Simulation summary

adsorbate-free Mo (110) facet, surface Mo atom (bonded to 10 Mo, and to C of the adsorbate; 0.1 Å above the adsorbate-free surface's top heavy atom; one of 2 alike) beside reacted CO2 (split into O (on Mo) and CO (on Mo)), adsorbate coverage of 0.89 per nm² by PBEsol ΔSCF on r²SCAN+rVV10 geometries (remark: other products may be lower) → core-level Mo 3d5/2 binding energy (from the Fermi level, calibrated to one measured line) 227.73 eV, core-level Mo 3d5/2 binding-energy shift (relative to the substrate's own line) -0.17 eV